DFT results

WC run on Co5Cu [P-62m], uniaxial strain ε = +2.4% along [1-100] finished: DOS within ~0.2 eV of EF = 0.754 states/eV per atom, spin polarization near the Fermi level = -58.40 %, highest spin moment of any atom = 1.650 Bohr magnetons
SCAN run on PbSnSbCl [Amm2] finished: DOS within ~0.2 eV of EF = 0.333 states/eV per atom, average Fermi velocity = 6.867 10⁵ m/s
WC run on FeCoB2 [Amm2], uniaxial strain ε = +2% along [100] finished: DOS within ~0.2 eV of EF = 0.661 states/eV per atom, average Fermi velocity = 1.934 10⁵ m/s, spin polarization near the Fermi level = -27.99 %, highest spin moment of any atom = 0.854 Bohr magnetons
optB86b-vdW run on ordered In0.5Ga0.5Sb [Cm] finished: DOS within ~0.2 eV of EF = 0.403 states/eV per atom, average Fermi velocity = 8.946 10⁵ m/s
revPBE+D3(BJ) run on SrAl4 [I4/mmm], uniaxial strain ε = +1.5% along [001] (remark: doubtful) finished: DOS within ~0.2 eV of EF = 0.237 states/eV per atom
PBE run on Pb2RuSnO6 [P4/mmm] finished: DOS within ~0.2 eV of EF = 0.334 states/eV per atom, spin polarization near the Fermi level = 5.61 %, highest spin moment of any atom = 0.907 Bohr magnetons
revPBE run on Ti2Sn2WSe10, free-standing 2D crystal finished: DOS within ~0.2 eV of EF = 0.389 states/eV per atom
TPSS run on B2 nitinol, at 9 gigapascals finished: DOS within ~0.2 eV of EF = 1.320 states/eV per atom, average Fermi velocity = 3.590 10⁵ m/s
PBE run on CoAl3 [Pm-3m], uniaxial strain ε = +1.5% along [111] finished: DOS within ~0.2 eV of EF = 0.375 states/eV per atom, average Fermi velocity = 5.449 10⁵ m/s, strain-induced change in total energy = 1.585 meV atom⁻¹, uniaxial stress σ (positive in tension) = 2.314 GPa
LDA run on Cu3Mg2CdSb4 [P-42m], at 8 gigapascals finished: DOS within ~0.2 eV of EF = 0.338 states/eV per atom
revTPSS run on MoSiC2 [P3m1], under biaxial strain of +1.5% in the (0001) plane finished: DOS within ~0.2 eV of EF = 0.420 states/eV per atom
PBE run on CrFeBAs [Pmn2_1], keeping the CrFeBP lattice finished: DOS within ~0.2 eV of EF = 0.571 states/eV per atom, spin polarization near the Fermi level = -15.63 %, highest spin moment of any atom = 1.152 Bohr magnetons